Formula; Symmetry; System; Method; Remark; Result
CaSnTeO6; P312; -; GGA-PBEsol; -; average volume per atom 13 Å³/atom
Pd3Se4; C2/m; (110)-oriented surface, 10.9 Å film; GGA-PBEsol; -; electron work function 5.2 eV
TiMo2S5Se; -; As substituting for S (site 1 of 5) in a sheet, 1 in 15; GGA-PBEsol; doubtful; electron work function 5.9 eV
Ti2NbSi2; P4/mbm; neutral Nb vacancy, 30-atom cell, from the pure elements; DFT-LDA; doubtful: it includes the strain energy of another functional's geometry; E_form 3.7 eV